* CH₃NH(ads) on Rh(111): rev-vdW-DF2 shortest bond from adsorbate N to surface Rh 2.07 Å, C-H bond length within the adsorbate 1.10 Å, C-N bond length within the adsorbate 1.47 Å, N-H bond length within the adsorbate 1.03 Å